KI(110) (Fm3̄m) on top of HfO₂(101̄) (P2₁/c) / r2SCAN+rVV10 / work of separation W_sep 0.632 J/m2 / shortest film–substrate distance 2.65 Å / interface dipole potential 0.00760 eV
CaAgP(0001) (P6̄2m)/CaZn₂As₂(0001) (P3̄m1), lattice match 2 / r2SCAN+rVV10 with HSE06 band edges / barrier height for holes going from CaAgP to CaZn₂As₂ 0.516 eV / barrier height for electrons going from CaZn₂As₂ to CaAgP -0.556 eV
LaSi contact on Ga₂AsSb(110) / r2SCAN with HSE06 band edges (remark: this method failed a lab check: a barrier's change between two contacts on one III–V crystal; this method failed a lab check: a barrier's change between two nitrides or other such compounds on Si or Ge) / Ec − EF at the interface -0.0728 eV / EF − Ev at the interface 0.484 eV
Sc₂Se₃(001) (Fddd) on top of CaTe(100) (Fm3̄m) / r2SCAN+rVV10 / work of separation W_sep 0.495 J/m2 / shortest film–substrate distance 2.89 Å / interface dipole potential 0.717 eV